| Crystal | Space group | System | Method | Remark | Result |
|---|---|---|---|---|---|
| CdAg7 | Cmmm | biaxial ε_∥ = +2%, (010) plane | LDA | - | volume per atom 16.6 Å³ per atom |
| Zn3Al2Ge3N8 | Cmm2 | - | PET-OMAD-S (machine-learned potential) | without LO-TO splitting | highest phonon wavenumber at q = 0 (without LO–TO splitting) 845 cm-1 |
| Ta2SnS4Se2 | - | isolated sheet | r2SCAN | - | work function 5.35 eV |
| Co4CuPd | P4/mmm | - | vdW-DF | doubtful: it includes the strain energy of another functional's geometry | E_f 0.72 eV/atom |
| Zn2Hg2SnS5 | Imm2 | - | PBE | doubtful | hole effective mass m_h* harmonically averaged over directions 1.751 m_e |
| PtTi3Ge4 | Pm | - | PBEsol | - | density 8.239 g cm⁻³; avg. NN distance r_NN 2.594 angstrom; a 5.264 angstrom; cell length b 3.752 angstrom; c 6.508 angstrom; lattice angle β of the conventional cell 99.35 deg |
| TaNbC2 | P4/mmm | - | r2SCAN | - | electronic density of states near the Fermi level (within about 0.2 eV) 0.322 states/eV per atom; ⟨v_F⟩ 8.958 10⁵ m/s |
| ilmenite-type MnSnO3 | R-3 | -3% biaxial strain in the (0001) plane | PBEsol | doubtful: the gap is so narrow that the bands may be crossed or inverted | computed electronic band gap 0.06 eV |
| Bi3SbSe3Te3 | Cm | biaxial ε_∥ = +1%, (001) plane | LDA | - | strain energy E_s 1.163 meV per atom; mean in-plane stress σ_∥ (positive = tensile) 0.612 GPa |
| TaCo | P-6m2 | - | PBEsol | - | E_f 0.18 eV/atom |
| CoPtO2 delafossite | - | - | PBE | - | volume per atom 10.6 Å³ per atom |
| lithium aluminum disulfide | R-3m | - | optB88-vdW | - | CBM effective mass 0.50 m_e |